{"formula": "Ni(110) without adsorbates", "case": "recoil ejection of Ni from the surface, outward normal recoil of the highest atom, an Ni with 7 Ni-Ni surface bonds, cell area 0.68 nm², 0 K", "xc": "r2SCAN molecular dynamics", "remark": "this method missed its lab check on differences between elements' cohesive energies; may be off, as the trajectory didn't conserve energy well", "minimum recoil kinetic energy needed to escape the surface [eV]": 5.44, "minimum recoil energy for ejection over the removal energy at frozen geometry": 1.06}
{"formula": "O/Ru(0001) at a coverage of 1.3 atoms/nm²", "case": "recoil ejection of RuO from the surface, kick along the outward normal to the group RuO as a whole with ligands that it shared with its neighbours, which has 9 Ru-Ru and 2 O-Ru bonds to the surface and whose Ru lies 1.09 Å below the highest atom, 0.76 nm² cell at 0 K", "xc": "r2SCAN molecular dynamics", "remark": "this method missed its lab check on differences between elements' cohesive energies; the threshold for a recoil of one of its atoms alone could be quite different", "threshold recoil energy (at which the Ru leaves as Ru) [eV]": 9.80}
{"formula": "bare bixbyite In2O3(111)", "case": "recoil ejection of In from the surface, 25° off-normal (outward) kick at a random open azimuth on the In atom 0.87 Å under the highest atom, 5-fold In-O bonded to the surface, 1.78 nm² surface cell at 0 K", "xc": "r2SCAN molecular dynamics", "remark": "not checked against measurements; it probably comes clear as an ion, and the cost of making it neutral is counted; a weaker kick sends it skimming sideways, and might free it in the end", "minimum recoil kinetic energy needed to escape the surface [eV]": 16.9, "minimum recoil energy for ejection over the removal energy at frozen geometry": 1.41}
{"formula": "monolayer MoS2 decorated with F at 2.9 per nm²", "case": "recoil ejection of MoF3S from the surface, T = 0 K, supercell area 1.40 nm², outward normal recoil of the whole MoF3S species, with its Mo atom 1.57 Å deeper than the topmost atom and 1 Mo–S bond to the surface", "xc": "r2SCAN molecular dynamics", "remark": "not checked against measurements; the threshold for a recoil of one of its atoms alone could be quite different", "minimum recoil kinetic energy needed to escape the surface [eV]": 2.24, "minimum recoil energy for ejection over the removal energy at frozen geometry": 1.11}